Crystal	Symmetry	System	Method	Remark	Result
amorphous SiO2 with 4.1 OH/nm²	-	reaction [C4H10O2Si]H* + HfCp(NMe2)3 → [C4H10O2Si]Hf(C5H5)(NMe2)2* + HNMe2 (HfCp(NMe2)3 = (cyclopentadienyl)tris(dimethylamido)hafnium) at a full inhibitor layer of butyltrihydroxysilane (bound by Si(nBu)(OH)3 + H* → SiC4H11O2* + H2O; 2.8 per nm²), lateral cell area 1.45 nm², under 10 Pa of gas	transition-state theory on rev-vdW-DF2//r2SCAN+rVV10	not checked against measurements; from a constrained structure, not a true saddle; one patch of a glass that a learned potential made; the slab has a lower form; the true top may be higher; with estimated vibrations	Arrhenius activation energy of the reaction from the adsorbed state (250 °C) 0.73 eV; log10 of the rate constant of the reaction from the adsorbed state in s⁻¹ (250 °C) 3.2; log10 of the reverse rate constant in s⁻¹ (250 °C) 0.3; log10 of the reaction probability per collision (250 °C) -8.5
Si_Ni substitution at the Σ3 (112)[1-10] STGB in CsCl-type NiAl	-	solute coverage 2.49 atoms/nm²	r2SCAN + Landauer transport	this method missed its lab check on pure metals' clean boundaries; the solute changed the boundary's structure; may not be converged	specific resistance added to the clean boundary's 0.241 fΩ m²; specific resistance 0.532 fΩ m²; mean electron reflection probability 35.7 %; Landauer conductance per area 0.6723 ×10¹⁵ S/m²
coincidence interface of Ir(111) with Ti-terminated TiN(111)	-	periodic interface cell with 16:13 surface cells, 13.9° between the lattices, TiN strain 0.8% × 0.8%	r2SCAN+rVV10	not checked against measurements; an idealized interface	work of cleaving inside the Ir, leaving its interfacial layer attached 4.50 J/m²
fluorinated rutile GeO2(110) with terminal and bridging F coverages of 5.6 and 5.6 nm⁻²	-	surface F atom (bonded to 2 Ge; 0.7 Å below the surface's top heavy atom; one of 6 alike)	r2SCAN ΔSCF on r2SCAN+rVV10 geometries	its lab check passed, but had no case like this	core-level F 1s binding energy (from the vacuum level, calibrated to one measured line) 693.94 eV
Mo self-diffusion along the Σ3 (110) twist grain boundary in bcc Mo	-	-	DFT (r2SCAN)	this method missed its lab check	activation energy including any defect formation (along [1-12]) 3.87 eV; activation energy including any defect formation (along [1-1-1]) 3.67 eV; activation energy in the easiest direction minus the bulk's -0.75 eV
bare (110) face of RuAl	-	surface Ru atom (bonded to H, 6 Al and 4 Ru; 0.1 Å above the adsorbate-free surface's top heavy atom; one of 2 alike) beside reacted BuSH (split into C4H9S (on Ru) and H (on Ru)), adsorbed at an areal density of 1.00/nm²	r2SCAN on r2SCAN+rVV10 geometries	other products may be lower	Bader charge of Ru (ground state) -1.67 e; Bader charge of Ru (with the core hole, counting its charge) -1.52 e
B diffusion toward the bulk at the Ru(0001) surface	-	1.7 B atoms/nm², from the lowest-energy site within 2.15 Å below the surface to the lowest-energy site at a depth of 2.15–4.3 Å	rev-vdW-DF2	not checked against measurements	overall barrier (without zero-point energy) 2.59 eV; zero-point correction to the barrier 0.01 eV; rate prefactor (300 °C) 5.3e+12 s⁻¹
c(4×4)β reconstruction of clean GaAs(001)	-	reaction SiH4(g) → SiH3* + H* (dissociative adsorption) at the two atoms of one dimer (bare As and bare As), the block's central dimer, A_cell = 1.28 nm²	HSE06-D3(BJ)//r2SCAN+rVV10	not checked against measurements	adsorption energy before reaction (negative if bound) -0.38 eV
gaseous Si(tBu)Cl2	-	name: (tert-butyl)dichlorosilicon	r2SCAN-D4//ωB97X-D3(BJ)	this method's mean absolute error is over its lab check's limit	adiabatic electron affinity 2.04 eV
gaseous Ge(OAc)2	-	name: bis(acetato)germanium	binary-encounter-Bethe (BEB) theory on Hartree-Fock orbitals with an ωB97M-V threshold	not checked against measurements	peak total electron-impact ionization cross section 16.2 Å²; electron energy at the peak of the ionization cross section 88 eV
diamond cubic Si	Fd-3m	La migration by the interstitial mechanism, path: the lowest for long-range travel, charge +3	DFT (r2SCAN)	a change of spin could lower the barrier	migration barrier 0.86 eV
molecular H2 trapped interstitially in an amorphous In/Ga/Zn oxide, In:Ga:Zn = 1:1:2	-	-	DD-PBE0	a learned potential made the glass; not checked against measurements	standard deviation over sites beside voids of the lowest single-hop barrier (charge 0, from H2 to one H on metal and a hydroxyl) 0.07 eV; standard deviation over sites beside voids of the lowest single-hop barrier (charge 0, H2 moves to another place) 0.44 eV
Mg on In's site near the interface of amorphous HfO2 on amorphous In3GaZn2O8	-	3.2 Å into the amorphous In3GaZn2O8 from interface 1	HISS	one site in one model; shallow levels aren't counted	stable charge with the Fermi level at the VBM of amorphous In3GaZn2O8 1 e; stable charge with the Fermi level at the CBM of amorphous In3GaZn2O8 -1 e
TiN	Fm-3m	isolated [110] nanowire with a diameter of 0.57 nm, made, 8 atoms per unit cell, composition Ti4N4	PBEsol on rescaled r2SCAN geometries	not checked against measurements	excess energy over the bulk crystal (0 K) 1.188 eV/atom; excess energy per nominal surface area (0 K) 2.89 J/m²
amorphous In-Ga-Zn oxide (In:Ga:Zn = 2:1:2)	-	O atom (bonded to 3 In; 3.89 Å from the defect) at an O vacancy holding one H (charge -1; as H on metal; the missing O was bonded to 1 In, 1 Ga and 2 Zn; nearest metals Ga at 1.5 Å, In at 1.9 Å, Zn at 2.2 Å, In at 3.0 Å and In at 3.6 Å)	DFT (r2SCAN)	not checked against measurements; a learned potential made the glass; metals trap two of the electrons, and in HSE06 such forms are almost never as stable as charge +1; without the cell's charged background, about 0.2 eV higher per unit of positive charge; with the core hole its sign may differ	initial-state O 1s binding-energy shift (relative to its element's mean in the defect-free film) -0.48 eV; initial-state O 1s binding-energy shift (relative to the same atom without the defect) -0.17 eV
cadmium interstitial in hydrogenated SiCN glass, 39 at.% hydrogen	-	q = 0, ensemble mean over amorphous models, lowest-energy site in each	DFT (r2SCAN)	the glass is a bond-switching model	Bader charge of Cd 0.17 e; net spin moment 0 μB
amorphous InGaZnO4	-	Zn atom (bonded to 5 O; to 4 O without the defect; 2.81 Å from the defect) at an O vacancy holding two H (charge +2; as one H on metal and a hydroxyl; the missing O was bonded to 3 In and 1 Zn; nearest metals In at 2.0 Å, In at 2.3 Å, In at 2.4 Å, Zn at 2.4 Å and Zn at 3.0 Å)	DFT (r2SCAN)	not checked against measurements; a learned potential made the glass; without the cell's charged background, about 0.2 eV higher per unit of positive charge; with the core hole its sign may differ	initial-state Zn 1s binding-energy shift (relative to its element's mean in the defect-free film) -0.22 eV; initial-state Zn 1s binding-energy shift (relative to the same atom without the defect) 0.29 eV
amorphous hydrogenated silicon carbonitride (a-SiCN:H) containing 39 at.% hydrogen (Si36N22C28H54 model)	-	reaction Si-N + H2O → Si-OH + H-N of one molecule with one Si-N bond, single representative site, d(Si–N) = 1.77 Å, attacked Si coordination: 1 N + 3 C, leaving N coordination: 3 Si, ∠Si–N–Si = 113° and 119° to the breaking bond	PBE0-D3(BJ) on r2SCAN+rVV10 geometries	not checked against measurements; the glass is a bond-switching model	energy of the molecule beside the bond before it reacts (relative to the free gas and the empty glass) -0.44 eV
gas-phase dissociative ionization e⁻ + tBu-amd → (CH3)2CNC(CH3)NC(CH3)3⁺ + CH3 + 2 e⁻	-	parent molecule: the neutral radical of the N,N'-di-tert-butylacetamidinato ligand	PBE0-D3(BJ)//ωB97X-D3(BJ)	not checked against measurements	thermochemical threshold energy at 0 K 8.23 eV
the gas-phase ion-pair formation e⁻ + ReO3(OH) → ReO3⁺ + OH⁻ + e⁻	-	-	PBE0-D3(BJ)//ωB97X-D3(BJ)	not checked against measurements	thermochemical threshold energy at 0 K 13.58 eV
missing O atom with 2 H atoms added, near the boundary of amorphous Al2O3 on amorphous InGa3Zn2O8	-	0.3 Å into the a-InGa3Zn2O8 from interface 1	TASK	one site in one model; the glass itself may hold the carrier; the passivant doesn't stay bonded at the defect; a nearby site is lower; a lower state of another sort isn't counted; includes a wider rearrangement of the stack; an unsure charge correction; its depth differs with its charge; the same calculation in HSE06 missed its lab check	transition level above valence band of amorphous InGa3Zn2O8 (+4/+2) 0.99 eV
OH-covered wurtzite CoO(0001) (5.7 bridging OH/nm²) as a model for the native oxide on Co	-	reaction BuPO3H2 → O2P(OH)Bu* + H* (by O-H scission; BuPO3H2 = butylphosphonic acid), lateral cell area 1.40 nm², under 10 Pa of gas	transition-state theory on optB88-vdW//r2SCAN+rVV10	r2SCAN+rVV10 missed its lab check on sticking probabilities; an upper limit; no saddle was found; this method nearly closes the oxide's gap	log10 of the reaction probability per collision (250 °C) 0.0
sublimation Zr2(thd)2(OiPr)6(s) → Zr2(thd)2(OiPr)6(g)	-	molecular crystal, space group P-1, 1 formula unit per primitive cell, an ordered model of a disordered crystal	PBE0-D4//rev-vdW-DF2	the same calculation in rev-vdW-DF2 missed its lab check on differences between like compounds	static sublimation energy (no vibrations) 155.0 kJ/mol; sublimation enthalpy at 298 K 153.2 kJ/mol; D4 dispersion part of the static sublimation energy 191.9 kJ/mol
antipolar o-ZrO2 (211) film (Pbca, freestanding, 3 cation layers thick)	-	clean slab, indexed to a 10.1 × 5.3 × 5.1 Å bulk cell	r2SCAN+rVV10	this method missed its lab check	change from the bulk in the spacing between cation layers 1 and 2 (counted from the surface, mean of both faces) 0.4 %
gaseous Al(tBu)Cl2	-	name: (tert-butyl)dichloroaluminium	ωB97M-V//ωB97X-D3(BJ)	-	C 2p share of the orbital emptied by vertical ionization 55 %; H 1s share of the orbital emptied by vertical ionization 18 %; Cl 3p share of the orbital emptied by vertical ionization 12 %; Al 3s share of the orbital emptied by vertical ionization 7 %; Al 3p share of the orbital emptied by vertical ionization 4 %; root-mean-square radius of the orbital emptied by vertical ionization 1.9 Å
tricarbonyl(2,3-dimethylbutadiene)ruthenium adsorbed on amorphous Al2O3 with 7.2 OH per nm²	-	0.90 intact molecules per nm²	r2SCAN+rVV10	not checked against measurements; one small patch, and a learned potential made the glass; the surface is metastable, as it has a lower form	adsorption energy (negative if bound) -0.98 eV
bare Cu(111) substrate	-	ordered monolayer of the alkyne C6H10 (R-C≡CH → RCC* + ½ H2, R = butyl)	BEEF-vdW on rev-vdW-DF2 geometries	this kind of calculation missed its lab check	packing density with the lowest energy per molecule (out of 3.64, 4.55 and 5.21) 3.64 molecules/nm²
the gas-phase dissociative ionization e⁻ + SnCl3(dmae) → SnCl2(dmae)⁺ + Cl + 2 e⁻	-	dmae: 2-dimethylaminoethoxo	ωB97M-V//ωB97X-D3(BJ)	not checked against measurements	thermochemical threshold energy at 0 K 10.10 eV
clean TiN(100) vs. a-HfO2 with 6.7 OH/nm²	-	initial uptake of tetrakis(dimethylamido)hafnium after the inhibitor butanal (100 Pa; a layer with a one-molecule gap in each cell wherever it stays), precursor partial pressure 10 Pa	transition-state theory on r2SCAN+rVV10 (no better than guessing on published processes)	this method missed its lab check on sticking probabilities; first steps on ideal surfaces, not a film's selectivity; one patch of a glass that a learned potential made; the limits are for a further step that takes 1 s or no time; this approach missed its lab check on selectivity; uptake on HfO2 is rough; uptake on TiN(100) is rough	lower limit of log10 of the uptake rate on TiN(100) over that on HfO2 (150 °C) -29.5; lower limit of log10 of the uptake rate on TiN(100) over that on HfO2 (250 °C) -26.1; lower limit of log10 of the uptake rate on TiN(100) over that on HfO2 (350 °C) -23.8; upper limit of log10 of the uptake rate on TiN(100) over that on HfO2 (150 °C) -20.8; upper limit of log10 of the uptake rate on TiN(100) over that on HfO2 (250 °C) -19.0; upper limit of log10 of the uptake rate on TiN(100) over that on HfO2 (350 °C) -17.8
β-Si3N4	P63/m	Ti on Si's site, charge -1, spin 1/2, about Cs symmetry, nucleus: Si with 4 N at 1.67 to 1.76 Å, 2.97 Å from the atom with the most spin	r2SCAN on HSE06 geometries	-	net spin on the atom (in its Voronoi cell) 0.007 electrons
amorphous oxide of In and Zn in the atomic ratio 5:1	-	O atom (bonded to 3 In; 3.55 Å from the defect) at an O vacancy (charge 0; the missing O was bonded to 3 In; nearest metals In at 1.9 Å, In at 2.5 Å, In at 2.5 Å, In at 3.1 Å and In at 3.3 Å)	DFT (r2SCAN)	not checked against measurements; a learned potential made the glass; it may ionize in a larger cell; with the core hole its sign may differ	initial-state O 1s binding-energy shift (relative to its element's mean in the defect-free film) -0.08 eV; initial-state O 1s binding-energy shift (relative to the same atom without the defect) 0.16 eV
polar Pca2₁ phase of Hf0.5Zr0.5O2 with 6.25 cat.% Ga and compensating vacancies on 1.56% of O sites	-	epitaxially strained to the (111) plane of the polar phase at +1% biaxial strain, in its own lowest-energy orientation, single Hf15Zr15Ga2O63 SQS	DFT (PBEsol)	not checked against measurements	energy relative to the polar Pca21 film 0.0 meV per formula unit